{"formula": "L12 Pt₃Ag", "xc": "r2SCAN+SOC", "density of states within about 0.2 eV of the Fermi energy [states/eV per atom]": 0.933}
{"formula": "Mn1 O3 Pb1", "sg": "#148", "xc": "optB88-vdW", "net magnetization [Bohr magnetons per atom]": 0.00}
{"formula": "Ga4 Hf1 Mo2 Ti5", "sg": "#12", "xc": "PBEsol", "V/N [Å³/atom]": 15.7}
{"formula": "As3 Nb3 P1 Sb2 Ta3", "sg": "#5", "xc": "PET-MAD-S 1.6 (machine-learned potential)", "V/N [Å³/atom]": 18.5}
{"formula": "Cu1 Ga1 Sn1", "sg": "#216", "xc": "PET-OMAD-S (machine-learned potential)", "remark": "without LO-TO splitting", "ω_max(Γ) [cm-1]": 163}
{"formula": "Al1 As6 Ga4 In1", "sg": "#156", "xc": "PET-MAD-S 1.6 (machine-learned potential)", "enthalpy of formation [eV atom⁻¹]": -0.43}
{"formula": "As2 Ba1 Ca1 Li2", "sg": "#164", "xc": "PET-OMat-S (machine-learned potential)", "enthalpy of formation [eV atom⁻¹]": -1.02}
{"formula": "Ta5As2P3", "sg": "P-6m2", "xc": "PET-OMat-S (machine-learned potential)", "V/N [Å³/atom]": 16.6}
{"formula": "Al6 Ni1 Pt1 Rh4", "sg": "#139", "xc": "PET-OMat-S (machine-learned potential)", "remark": "without LO-TO splitting", "ω_max(Γ) [cm-1]": 358}
{"formula": "O5 Ta2", "sg": "#65", "case": "+3.6% equibiaxial strain in (100)", "xc": "HSE06", "computed bandgap energy [eV]": 3.54, "observed": "unstrained O5 Ta2 (phase not stated): band gap = 3.9 eV"}
{"formula": "Hf1 Rh6 Ta1", "sg": "#123", "xc": "PET-OMat-S (machine-learned potential)", "lowest zone-centre optic mode frequency (negative when imaginary) [cm-1]": 106.8}
{"formula": "Cd5 Se3 Te2", "sg": "#44", "case": "+0.8% equibiaxial strain in (010)", "xc": "r2SCAN", "lowest zone-centre optic mode frequency (negative when imaginary) [cm-1]": 30.21}